With MEAM (force field), we obtain for TiNi5 (Cmmm) (remark: without LO-TO splitting) an ω_max(Γ) of 342 cm-1. With HSE06, we obtain for Sn3S2I2 (C2/m) an atomic volume of 35.1 A^3/atom. With r2SCAN+D3(BJ), we obtain for monoclinic I2Br (C2, #5) (+2% axial strain in the [010] direction) an atomic volume of 40.8 A^3/atom. Calculations on monoclinic K2ZnPbO4 (P2/m, #10) with HSE06 yield an avg. NN distance at the Zn site (6 neighbors) of 2.209 Å. With DSH, we obtain for trigonal CsLiSnF6 (P312, #149) (fixed CsLiTiF6 cell) a calculated direct band gap of 11.97 eV. Calculations on trigonal ZrNiAuAl (P-3m1, #164) with HSE12s+SOC yield a calculated E_gap of 0.00 eV. With EAM (force field), we obtain for L10 PtPd an atomic volume of 14.7 A^3/atom. Calculations on cubic ScZr3C (Pm-3m, #221) (fixed ScZr3O cell) with SOGGA11 (remark: without LO-TO splitting) yield an ω_max(Γ) of 528 cm-1.